{"formula": "Fe2Ru3Ga", "sg": "P4/mmm", "xc": "r2SCAN meta-GGA", "mean atomic volume [Å3/atom]": 13.2}